First-principles data

compound  theory  areal energy density of the interface [J/m2]
Yb3Si5 on ZnO(000-1)  r2SCAN meta-GGA  -2.96
lanthanum monotelluride/SiGe(110) Schottky junction  r2SCAN meta-GGA  0.64